Simulation summary

Task: estimate the derived from AMSET without the carriers' screening of phonons (r²SCAN's bands fitted to HSE06's, with spin-orbit coupling), and from the phonons' Boltzmann equation (r²SCAN+rVV10) result for radium barium cerium arsenide (RaBaCe2As4) (Imma) (temperature: 600, bands: hse06, carriers: holes, doping: 19).
Answer: maximum p-type thermoelectric figure of merit at 600 K (κL scaled from 300 K) 0.43

Task: estimate the r²SCAN result for the (110) facet of cobalt tantalum oxide (CoTaO4) (P-42_1m) (spin-restricted).
Answer: γ_surf 1.3 J/m2

Task: estimate the r²SCAN result for tantalum nickel telluride (TaNi2Te2) (Pnma).
Answer: net magnetic moment μ 0.0 μB per atom

Task: estimate the AMSET (on HSE06's bands) result for RhSbSe (P213) (wavelength: 980, thickness: 1000, diameter: 20, bias: 1, gap: HSE06, bands: hse06, shift: -0.5) (remark: with an input set by hand).
Answer: electron mobility (μe) in the PD 56.7 cm2/V·s and hole drift mobility in the photodiode 426.5 cm2/V·s

Task: estimate the r²SCAN result for tin selenide (Pmn2_1).
Answer: theoretical energy gap 0.8 eV
As measured, SnSe (B29, Pnma) has a band gap of 0.88 eV.

Q: What does r²SCAN give for CeCmO4 (P4/mmm)?
A: The bulk modulus K is 183 GPa.

Q: What does r²SCAN give for intermetallic CaAl2 (P6/mmm)?
A: The ratio of the two largest principal plasma energies (smaller/larger) is 0.73, the planar-surface αs is 39 %, the negative of the ratio of the real to the imaginary part of the permittivity at 1064 nm is 1.09, the reflectivity R(λ = 1064 nm) is 53 % and the variation of reflectance R with polarisation at 1064 nm is 59 points.

Q: What does r²SCAN give for Sc2GeN (P63/mmc)?
A: The average volume per atom is 15 A^3/atom.